Computed values

According to DD-r2SCANH with spin-orbit coupling, CsBi2F7 in C2/c has a computed band gap of 7.62 eV.